We ran r²SCAN on orthorhombic BiCrO3 and found that its weak magnetisation μ0M is 9.9 mT.

When TlCrO3 in Pnma is calculated with r²SCAN, the weak magnetisation μ0M is 5.0 mT.

We ran r2SCAN+U on orthorhombic FeOsO4 in Pnc2 and found that its weak magnetisation μ0M is 19.8 mT.

We ran r²SCAN on FeRhO3 in R3c and found that its weak magnetisation μ0M is 5.5 mT.